{"compound": "Mg2InBi", "space_group": "P4/mmm, no. 123", "method": "LDA", "density of states within about 0.4 eV of the Fermi level [states/eV per atom]": 0.354}